crystal, case, method, remark, quadrupole coupling C_Q of ¹⁷O [MHz]
amorphous InGaZnO4 of low density (5.24 g/cm³), "O atom (bonded to 3 Ga; to 2 Ga and 1 Zn without the defect; 1.89 Å from the defect) at an O vacancy (charge +2; the missing O was bonded to 1 In and 2 Ga; nearest metals Ga at 1.9 Å, Ga at 2.0 Å, In at 2.6 Å, In at 3.0 Å and Zn at 3.5 Å)", HSE06 on r2SCAN geometries, such values missed their lab check; a learned potential made the glass, 5.69